{"compound": "HfNb3O6", "space_group": "#148", "system": "temperature: 300, grain: 50, mass of: Hf, mass: 48.0", "method": "Boltzmann equation in r²SCAN, with Hf's mass set to 48", "direction-averaged κ_L (50 nm grains, 300 K, r²SCAN phonon BTE, one element's mass changed) [W/m-K]": 4.70}